Simulation summary

InBSb2 [P-4m2, No. 115] | PET-OMat-S (machine-learned potential) | volume 26.5 Å³ per atom